First-principles data

diffusion of Al along the fcc Rh Σ5 (310)[001] symmetric tilt GB | r2SCAN (remark: this method missed its lab check; may depend on the cell's width) | migration barrier of the Al interstitial or interstitialcy (along [001]): 1.57 eV
Al diffusion along the coincidence-site-lattice interface between Rh(111) and O-terminated α-quartz SiO₂(0001), 13:4 surface unit cells, twist angle 13.9°, in-plane strain in SiO₂ of -1.5% and -1.5% | RPBE (remark: the same calculation in r2SCAN missed its lab check; an idealized interface; metastable, as the host can rebuild around the defect) | migration barrier of the Al interstitial or interstitialcy (along [-101]): 1.58 eV | migration barrier of the Al interstitial or interstitialcy (along [1-21]): 1.58 eV